Simulation summary

Formula & Symmetry & System & Method & Remark & κ$_{lat}$ at 300 K with the defects modeled as pure mass disorder [W/(m K)] \\
\hline
4H-silicon carbide & P6$_3$mc, No. 186 & $\mathrm{Be_{C}}$, 4H, C(k) site, q = +4, off-center Be (vacancy-interstitial-like), no phonon-carrier scattering, n$_{def}$ = 1×10²⁰ cm⁻³, orientational average & PBEsol (partly with r²SCAN force constants) + T-matrix and Boltzmann transport & the same calculation in r2SCAN missed its lab check on dopants that give free carriers; from a small supercell, whose images affect the defect strongly & 423 \\